Calculated properties

Al5InP2As3Sb (Pmm2, orthorhombic)
functional: r2SCAN
orientationally averaged effective hole mass (harmonic average): 0.311 mₑ
Voigt–Reuss–Hill shear modulus: 41.74 GPa
VRH Young's modulus: 105.2 GPa
energy relative to the composition-weighted average of In6P2As3Sb and Al6P2As3Sb in their Pmm2 forms: 10.61 meV per atom
Poisson's ratio (Hill): 0.260
hardness (Vickers, empirical estimate): 6.303 GPa

Ca2LuSbO6 (R-3)
functional: PBEsol
orientationally averaged effective hole mass (harmonic average): 1.611 mₑ
Voigt–Reuss–Hill shear modulus: 77.82 GPa
VRH Young's modulus: 197.4 GPa
elastic constant C11: 276.8 GPa
elastic constant C12: 111.6 GPa

CdSnCl6 (R-3, rhombohedral)
functional: revTPSS
remark: doubtful
orientationally averaged effective hole mass (harmonic average): 2.008 mₑ

Pt2SSe2Te (P21, monoclinic), free-standing 2D crystal, 3 layers thick
functional: rev-vdW-DF2
orientationally averaged effective hole mass (harmonic average): 0.860 mₑ

InAl2P3 (Cc, monoclinic)
functional: r²SCAN+D3(BJ)
orientationally averaged effective hole mass (harmonic average): 0.324 mₑ

HgZnSSe (Pm, monoclinic)
functional: r2SCAN
orientationally averaged effective hole mass (harmonic average): 0.181 mₑ

YAuO2 (R-3m)
functional: PBEsol
orientationally averaged effective hole mass (harmonic average): 0.515 mₑ
Voigt–Reuss–Hill shear modulus: 28.68 GPa
VRH Young's modulus: 79.96 GPa
elastic constant C11: 177.0 GPa
elastic constant C12: 68.42 GPa

Ga3AlP2As2 (Pm)
functional: r2SCAN
orientationally averaged effective hole mass (harmonic average): 0.237 mₑ